Simulation summary

| Crystal | Symmetry | Case | Theory | Result |
|---|---|---|---|---|
| Hf3Ti2Se9Te | P3m1 | - | DFT-LDA | density of states within about 0.4 eV of the Fermi level 0.277 states/eV per atom |
| monoclinic La2Ni2O5 (lanthanum nickel oxide) | #15 | phosphorus dopant on an oxygen site (P_O) (4-fold site), 1/20 substitution | DFT (PBEsol) | density of states within about 0.4 eV of the Fermi level 0.293 states/eV per atom; spin polarisation near the Fermi level -3.86 %; net spin moment of the cell 0.972 μB; largest spin moment on one atom 0.238 μB |